crystal & symmetry & functional & result \\
\hline
Tm5Re2O12 & C2/m & r2SCAN meta-GGA & distance between the nearest rhenium and oxygen atoms 1.94 angstrom; distance between the nearest thulium and oxygen atoms 2.15 angstrom \\
Cs$_2$PaCl$_7$ & C2/c & r²SCAN+rVV10 & distance between the nearest protactinium and chlorine atoms 2.60 angstrom; distance between the nearest cesium and chlorine atoms 3.43 angstrom \\
Ba$_2$Ag$_2$TeSeF$_2$ & P4mm & r2SCAN meta-GGA & distance between the nearest barium and fluorine atoms 2.65 angstrom; distance between the nearest silver and selenium atoms 2.80 angstrom; distance between the nearest silver and tellurium atoms 2.88 angstrom \\
rubidium silicide (RbSi) & I4$_1$/acd & r2SCAN meta-GGA & closest Si–Si contact distance 2.41 angstrom; distance between the nearest rubidium and silicon atoms 3.61 angstrom \\
Y$_5$Ge$_3$ & P6$_3$/mcm & r2SCAN meta-GGA & distance between the nearest yttrium and germanium atoms 2.92 angstrom \\
YSc$_3$Cu$_4$ & P4/mmm & r2SCAN meta-GGA & distance between the nearest scandium and copper atoms 2.78 angstrom; distance between the nearest yttrium and copper atoms 2.93 angstrom \\
Zr$_3$FeSi$_3$ & C2/m & r2SCAN meta-GGA & distance between the nearest iron and silicon atoms 2.28 angstrom; closest Si–Si contact distance 2.42 angstrom; distance between the nearest zirconium and silicon atoms 2.72 angstrom \\
Ca$_2$MnRuO$_6$ & P2$_1$/m & r²SCAN+U & distance between the nearest manganese and oxygen atoms 1.94 angstrom; distance between the nearest ruthenium and oxygen atoms 1.94 angstrom; distance between the nearest calcium and oxygen atoms 2.30 angstrom \\
Rb$_3$PaU$_2$S$_6$ & C2/m & r²SCAN+rVV10 & distance between the nearest protactinium and sulfur atoms 2.78 angstrom; distance between the nearest uranium and sulfur atoms 2.83 angstrom; distance between the nearest rubidium and sulfur atoms 3.28 angstrom \\
CoHfBr6 & P-31c & r²SCAN+U+rVV10 & distance between the nearest cobalt and bromine atoms 2.61 angstrom; distance between the nearest hafnium and bromine atoms 2.61 angstrom \\
LaHf2Ir2 & I4/mmm & r2SCAN meta-GGA & closest Ir–Ir contact distance 2.64 angstrom; distance between the nearest hafnium and iridium atoms 2.67 angstrom; distance between the nearest lanthanum and iridium atoms 3.45 angstrom \\
KZnInF$_6$ & P$\bar{3}$1c & r2SCAN meta-GGA & distance between the nearest zinc and fluorine atoms 2.04 angstrom; distance between the nearest indium and fluorine atoms 2.09 angstrom; distance between the nearest potassium and fluorine atoms 2.67 angstrom \\
Cs$_2$NpO$_4$(O$_2$) & Immm & r2SCAN meta-GGA & closest O–O contact distance 1.33 angstrom; distance between the nearest neptunium and oxygen atoms 1.88 angstrom; distance between the nearest cesium and oxygen atoms 3.03 angstrom \\
CsPdH & Cmcm & r²SCAN+rVV10 & distance between the nearest palladium and hydrogen atoms 1.73 angstrom; distance between the nearest cesium and hydrogen atoms 3.08 angstrom \\
MgHf$_5$Ir$_6$ & Immm & r2SCAN meta-GGA & distance between the nearest hafnium and iridium atoms 2.77 angstrom; distance between the nearest magnesium and iridium atoms 2.84 angstrom \\
Sc₂CuB₆ & Pbam & r2SCAN meta-GGA & closest B–B contact distance 1.70 angstrom; distance between the nearest copper and boron atoms 2.25 angstrom; distance between the nearest scandium and boron atoms 2.46 angstrom \\
Cs$_2$Dy$_2$HfS$_6$ & C2/m & r²SCAN+rVV10 & distance between the nearest hafnium and sulfur atoms 2.57 angstrom; distance between the nearest dysprosium and sulfur atoms 2.73 angstrom; distance between the nearest cesium and sulfur atoms 3.44 angstrom \\
Ca3Ni4Al7 & C2/m & r2SCAN meta-GGA & distance between the nearest nickel and aluminum atoms 2.41 angstrom; distance between the nearest calcium and nickel atoms 2.90 angstrom \\
NbCuSi & I4/mmm & r2SCAN meta-GGA & distance between the nearest copper and silicon atoms 2.41 angstrom; distance between the nearest niobium and silicon atoms 2.60 angstrom \\
Sc(NH$_3$)$_2$Cl$_3$ & P$\bar{1}$ & r²SCAN+rVV10 & distance between the nearest nitrogen and hydrogen atoms 1.02 angstrom; distance between the nearest scandium and nitrogen atoms 2.24 angstrom; distance between the nearest scandium and chlorine atoms 2.38 angstrom; distance between the nearest hydrogen and chlorine atoms 2.40 angstrom \\
NaNiPaSe$_3$ & Cmcm & r2SCAN meta-GGA & distance between the nearest nickel and selenium atoms 2.38 angstrom; distance between the nearest protactinium and selenium atoms 2.80 angstrom; distance between the nearest sodium and selenium atoms 3.07 angstrom \\
HgGa$_2$O$_4$ & Fd$\bar{3}$m & r2SCAN meta-GGA & distance between the nearest gallium and oxygen atoms 2.01 angstrom; distance between the nearest mercury and oxygen atoms 2.19 angstrom \\
C$_{13}$H$_6$F$_5$NO$_2$ & P$\bar{1}$ & r²SCAN+rVV10 & distance between the nearest hydrogen and nitrogen atoms 1.01 angstrom; distance between the nearest hydrogen and oxygen atoms 1.01 angstrom; distance between the nearest carbon and hydrogen atoms 1.07 angstrom; distance between the nearest carbon and oxygen atoms 1.25 angstrom; distance between the nearest carbon and fluorine atoms 1.32 angstrom; closest C–C contact distance 1.38 angstrom \\
LaCu$_2$GaSn & P4/nmm & r2SCAN meta-GGA & distance between the nearest copper and gallium atoms 2.49 angstrom; distance between the nearest copper and tin atoms 2.58 angstrom; distance between the nearest lanthanum and gallium atoms 3.33 angstrom \\